| Compound | Symmetry | Case | Method | Density of states within about 0.2 eV of the Fermi energy [states/eV per atom] |
|---|---|---|---|---|
| ZrNbCGe (11-20) surface | No. 164 | 6.5 Å film | r²SCAN+rVV10 | 0.526 |